First-principles data

## C adatom on bare TiC(100)
r2SCAN+rVV10 results
adatom–C bond length (shortest) at the most stable site: 1.37 Å
adatom z coordinate at its ground-state site, with the clean surface's topmost atom at z = 0: 0.72 Å
Bader charge at the most stable site: -0.77 e
absolute Hirshfeld spin moment of the adatom at its most stable site: 0.00 μB

## Mo/Co(0001) (single Mo adatom, 0.25 ML C)
RPBE results
remark: the added element's arrangement is assumed
d_TS(ad–C), shortest, lowest-barrier hop: 1.89 Å
transition-state height above the clean surface's topmost atom, for the lowest-barrier hop: 0.88 Å
Bader charge at the saddle point of the lowest-barrier hop: 0.70 e
size of the adatom's Hirshfeld spin moment at the activated state of the easiest hop: 0.06 μB

## isolated manganese atom adsorbed on the graphene basal plane
r2SCAN+rVV10 results
d_TS(ad–C), shortest, lowest-barrier hop: 2.30 Å
transition-state height above the clean surface's topmost atom, for the lowest-barrier hop: 2.16 Å
Bader charge at the saddle point of the lowest-barrier hop: 0.64 e
size of the adatom's Hirshfeld spin moment at the activated state of the easiest hop: 5.50 μB

## Ir adatom on bare TaC(100)
r2SCAN+rVV10 results
d_TS(ad–C), shortest, lowest-barrier hop: 2.17 Å
transition-state height above the clean surface's topmost atom, for the lowest-barrier hop: 1.60 Å
Bader charge at the saddle point of the lowest-barrier hop: -0.40 e
size of the adatom's Hirshfeld spin moment at the activated state of the easiest hop: 0.00 μB